DFT results

- ε-molybdic anhydride, point defect Cd_Mo, 1 in 8: optB86b-vdW cell spin magnetic moment 4 μ_B, largest local magnetic moment (spin contribution) 1.265 μ_B
- zinc blende gallium monophosphide, point defect Se_Ga, 1 in 16: r2SCAN+D3(BJ) cell spin magnetic moment 1 μ_B, largest local magnetic moment (spin contribution) 0.308 μ_B
- KRb3H4 [Pm-3m], point defect V_H[0] (next to 6 Rb), 32-atom cell: rMGGAC cell spin magnetic moment 1 μ_B, largest local magnetic moment (spin contribution) 0.015 μ_B
- HPbSeBr [C2/m], point defect Te_Br, 1 in 6: r2SCAN+rVV10 cell spin magnetic moment 1 μ_B, largest local magnetic moment (spin contribution) 0.367 μ_B
- CrCuSr2O3S [P4/nmm], point defect Ni_Cu, 25% Ni: HSE06 hybrid DFT cell spin magnetic moment 13 μ_B, largest local magnetic moment (spin contribution) 2.487 μ_B
- rock-salt PbTe [Fm-3m], Ni substituting for Pb, 1 in 16: PBEsol+U cell spin magnetic moment 1.998 μ_B, largest local magnetic moment (spin contribution) 1.510 μ_B
- CsLaIn2Br6 [R3], neutral In vacancy (site 1 of 2), 30-atom cell: DFT-LDA (remark: doubtful) cell spin magnetic moment 0.000 μ_B, largest local magnetic moment (spin contribution) 0.000 μ_B
- BiGaCo2Nb2 [I-42d], point defect Nb_Ga[0], 24-atom cell: r2SCAN meta-GGA cell spin magnetic moment 2 μ_B, largest local magnetic moment (spin contribution) 0.495 μ_B
- Ba2LaNbO6 [C2/m], Zn substituting for Nb, 1 in 4: DFT (PBEsol) (remark: doubtful) cell spin magnetic moment 0.282 μ_B, largest local magnetic moment (spin contribution) 0.025 μ_B
- OsTl2NiO6 [Fm-3m], point defect Ga_Ni, 1 in 4: SCAN+rVV10 (remark: not the ground state; doubtful: the moment doesn't fit the electron count, so bands are partly filled on this k-mesh) cell spin magnetic moment 7.222 μ_B, largest local magnetic moment (spin contribution) 1.743 μ_B
- AlGa5N6 [Pmm2], point defect V_N[0] (site 4 of 4), 48-atom cell: r2SCAN+D4 cell spin magnetic moment 0.996 μ_B, largest local magnetic moment (spin contribution) 0.043 μ_B
- MoCs2F6 [P-3m1], point defect Ba_Cs, 1 in 6: rVV10 cell spin magnetic moment 7 μ_B
- wolframite-type scandium orthoniobate, point defect Ag_Sc, 1 in 4: DFT (PBEsol) cell spin magnetic moment 2 μ_B, largest local magnetic moment (spin contribution) 0.733 μ_B
- Ti3Sr2BaO9 [P4/mmm], point defect V_Sr[0], 30-atom cell: TPSS cell spin magnetic moment 1.927 μ_B, largest local magnetic moment (spin contribution) 0.154 μ_B
- magnesium telluride [R3m], point defect Cl_Te (site 3 of 3), 1 in 12: TASK (remark: doubtful: the moment doesn't fit the electron count, so bands are partly filled on this k-mesh) cell spin magnetic moment 0.778 μ_B, largest local magnetic moment (spin contribution) 0.032 μ_B
- chalcopyrite silver aluminium diselenide, point defect Co_Al, 6.25% Co: DFT (PBEsol) (remark: doubtful: the moment doesn't fit the electron count, so bands are partly filled on this k-mesh) cell spin magnetic moment 3.848 μ_B, largest local magnetic moment (spin contribution) 2.230 μ_B
- Ba3SiO5 [P-43m], Al substituting for Si, 1 in 4: DFT-LDA cell spin magnetic moment 1 μ_B, largest local magnetic moment (spin contribution) 0.170 μ_B
- SnCdNa2Cl6 [R3], point defect Cd_Na[0] (site 2 of 2), 30-atom cell: MS0 cell spin magnetic moment 1 μ_B, largest local magnetic moment (spin contribution) 0.358 μ_B
- epsilon-iron monosilicide [P2_13], point defect Ir_Si, 6.25% Ir: HLE17 (remark: doubtful: the moment doesn't fit the electron count, so bands are partly filled on this k-mesh) cell spin magnetic moment 23.67 μ_B, largest local magnetic moment (spin contribution) 2.325 μ_B
- K2PdF4 [P4/mmm], neutral Pd vacancy, 28-atom cell: DFT-LDA (remark: doubtful: the moment doesn't fit the electron count, so bands are partly filled on this k-mesh) cell spin magnetic moment 0.729 μ_B, largest local magnetic moment (spin contribution) 0.185 μ_B
- magnesium titanium trioxide [P-1], point defect V_Ti[0], 30-atom cell: optB88-vdW cell spin magnetic moment 4 μ_B, largest local magnetic moment (spin contribution) 0.975 μ_B
- MgCaP2Se6, point defect Mg_P[0] in a sheet, 30-atom cell: AM05 (remark: doubtful: the moment doesn't fit the electron count, so bands are partly filled on this k-mesh) cell spin magnetic moment 1.524 μ_B, largest local magnetic moment (spin contribution) 0.217 μ_B
- calcium scandium oxide [I4_1/amd], point defect P_O, 1 in 16: PBEsol+SOC cell spin magnetic moment 1 μ_B, largest local magnetic moment (spin contribution) 0.305 μ_B, maximum absolute site-resolved orbital moment m_orb 0.004 μ_B
- SnGdO [P4/nmm], point defect V_O[0], 24-atom cell: HISS (remark: doubtful) cell spin magnetic moment 57.44 μ_B